crystal, symmetry, method, remark, density of electronic states g(E) within roughly 0.4 eV on either side of the Fermi level [states/eV per atom], G_Hill [GPa], modulus of elasticity (Hill average) [GPa], Poisson's ratio (Voigt–Reuss–Hill average), polycrystalline longitudinal sound velocity [km/s], shear sound speed (polycrystalline) [km/s]
LiLaRhSi₂, F222, DFT (PBEsol), doubtful: it relaxed to a cell whose proportions differ from the given one's by over 8%, 0.594, 53.13, 137.1, 0.290, 5.549, 3.018